Simulation summary

## BN in F-43m, C on N's site next to C on N's site, charge +1, spin 1/2, about C2v symmetry, nucleus: B with 4 N at 1.54 to 1.56 Å, 3.83 Å from the atom with the most spin, mean of 2 alike
HSE06 results
remark: in a test radical the isotropic part was over 25% off the all-electron value
¹¹B Fermi contact term A_iso: 1.89 MHz
axial part b of the boron-11 hyperfine tensor (where A∥ = a + 2b): 2.08 MHz